Formula	Space group	Case	Theory	Surface energy per unit area [J m⁻²]
yttrium scandium aluminum nitride Y$_2$ScAlN	P4/mmm, #123	(100) surface	DFT (r2SCAN)	1.20
Ga$_2$SiPo(110) surface	I$\bar{4}$2d, #122	-	r²SCAN+rVV10	0.75
SiBCP(11$\bar{2}$0) surface	R3m, #160	-	r²SCAN+rVV10	2.45
In-Bi compound In$_4$Bi$_3$	I$\bar{4}$3d, #220	(321) surface	r²SCAN+rVV10	0.52
SiS$_2$F$_{12}$(211) surface	Pnnm, #58	-	r²SCAN+rVV10	0.28
Tm5Pb3Ge	P63/mcm	(10-11) surface	DFT (PBEsol)	1.21
calcium beryllium silicide Ca$_2$BeSi$_3$	P6/mmm, #191	(20$\bar{2}$1) surface	DFT (r2SCAN)	0.95
ordered Cd$_{0.5}$Zn$_{0.5}$O(010) surface	Pmn2$_1$, #31	-	DFT (r2SCAN)	1.01
(101) F<sub>6</sub>Rb<sub>3</sub>Tb surface	I4/mmm	-	DFT (r2SCAN)	0.03
ordered GeSe$_{0.875}$S$_{0.125}$(001) surface	P$\bar{1}$, #2	-	r²SCAN+rVV10	0.25
TeO3	R-3c	(02-21) surface	DFT (r2SCAN)	1.45
C$_{10}$H$_{17}$(100) surface	P$\bar{1}$, #2	-	r²SCAN+rVV10	0.10
Ag$_2$ZnGeTe$_4$(110) surface	I$\bar{4}$, #82	-	r²SCAN+rVV10	0.56
D03 Fe3Co	Fm-3m	(331) surface	DFT (r2SCAN)	2.78
InBi2	P-3m1	(02-21) surface	r²SCAN+rVV10	0.52
Ca6Al4Sb7As	Pm	(010) surface	DFT (r2SCAN)	0.79